DFT results

Pollmann-Büttner model on r2SCAN+rVV10, with the ions' screening run on K2SnSe3 (space group Cmce) finished: Eb (direct exciton, electronic + ionic screening) = 0.0817 eV, direct exciton radius including ionic screening = 11.3 Å
Pollmann-Büttner model on r2SCAN+rVV10, with the ions' screening run on CsCl-type TlI finished: Eb (direct exciton, electronic + ionic screening) = 0.0057 eV, direct exciton radius including ionic screening = 36.0 Å
Pollmann-Büttner model on r2SCAN+rVV10, with the ions' screening run on RbTlI2 (space group P4/mmm) finished: Eb (direct exciton, electronic + ionic screening) = 0.0926 eV, direct exciton radius including ionic screening = 11.4 Å
Pollmann-Büttner model on r2SCAN+rVV10, with the ions' screening run on RbNaTe (space group Pnma) finished: Eb (direct exciton, electronic + ionic screening) = 0.0897 eV, direct exciton radius including ionic screening = 12.8 Å
Pollmann-Büttner model on r2SCAN, with the ions' screening run on Na2LiP (space group P63/mmc) finished: Eb (direct exciton, electronic + ionic screening) = 0.0230 eV, direct exciton radius including ionic screening = 27.9 Å
Pollmann-Büttner model on r2SCAN+rVV10, with the ions' screening run on Ba2ZnSe3 (space group Pnma) finished: Eb (direct exciton, electronic + ionic screening) = 0.0610 eV, direct exciton radius including ionic screening = 11.4 Å
Pollmann-Büttner model on r2SCAN+rVV10, with the ions' screening run on K3SbSe4 (space group I-43m) finished: Eb (direct exciton, electronic + ionic screening) = 0.2038 eV, direct exciton radius including ionic screening = 5.9 Å
Pollmann-Büttner model on PBEsol, with the ions' screening run on LiInS2 (space group Cmmm) finished: Eb (direct exciton, electronic + ionic screening) = 0.0630 eV, direct exciton radius including ionic screening = 15.7 Å
Pollmann-Büttner model on r2SCAN+rVV10, with the ions' screening run on Hg3Sb2Se6 (space group I-43m) finished: Eb (direct exciton, electronic + ionic screening) = 0.0463 eV, direct exciton radius including ionic screening = 13.6 Å